First-principles data

amorphous phase of In-Ga-Zn-O with 3:1:1 cation stoichiometry, In atom (with a share of the trapped electrons; neighbours O at 2.14, 2.15, 2.31 and 2.33 Å; nearest metal In at 3.04 Å; 2.55 Å from the defect) at interstitial H (charge -1; as a hydroxyl; nearest metals In at 2.5 Å, In at 2.6 Å, In at 2.7 Å, Zn at 2.8 Å and In at 2.8 Å) | HSE06 ΔSCF on r2SCAN geometries (remark: not checked against measurements; a learned potential made the glass; metals trap two of the electrons, and in HSE06 such forms are almost never as stable as charge +1; includes a lasting rearrangement of the glass; without the cell's charged background, about 0.2 eV higher per unit of positive charge) | core-level In 3d binding-energy shift (relative to its element's mean in the defect-free film): -0.47 eV